DFT results

## Sr2Pt4Ge3P [P-4m2]
DFT-r2SCAN results
Fermi-level density of states: 0.44 per eV per atom

## CuVSb [I4/mmm]
DFT-r2SCAN results
Fermi-level density of states: 0.50 per eV per atom

## GaPdZr2 [P4/mmm]
DFT-r2SCAN results
Fermi-level density of states: 0.89 per eV per atom

## Sn5Au4Ca [Immm]
DFT-r2SCAN results
Fermi-level density of states: 0.39 per eV per atom

## ZrLiP [I4/mmm]
DFT-r2SCAN results
Fermi-level density of states: 0.40 per eV per atom

## InZnPt [F-43m]
DFT-r2SCAN results
Fermi-level density of states: 0.38 per eV per atom

## In2LaCa [P4/mmm]
DFT-r2SCAN results
Fermi-level density of states: 0.52 per eV per atom

## TiHf2ScN4 [P2/m]
DFT-r2SCAN results
Fermi-level density of states: 0.30 per eV per atom

## Ni4Fe5 [I4/mmm]
DFT-r2SCAN results
Fermi-level density of states: 0.43 per eV per atom

## TiPt6Zn5 [C2/m]
DFT-r2SCAN results
Fermi-level density of states: 0.24 per eV per atom

## Y4P3S [I4/mmm]
DFT-r2SCAN results
Fermi-level density of states: 0.20 per eV per atom

## Ta2NiPd6 [P42/mnm]
DFT-r2SCAN results
Fermi-level density of states: 0.48 per eV per atom

## Rh3Co [Imm2]
DFT-r2SCAN results
Fermi-level density of states: 1.03 per eV per atom

## SrY2Ga2 [P4/mbm]
DFT-r2SCAN results
Fermi-level density of states: 0.55 per eV per atom

## AlFe5W2B2 [P4/mbm]
DFT-r2SCAN results
Fermi-level density of states: 0.34 per eV per atom

## Zn2AuMg8 [Immm]
DFT-r2SCAN results
Fermi-level density of states: 0.27 per eV per atom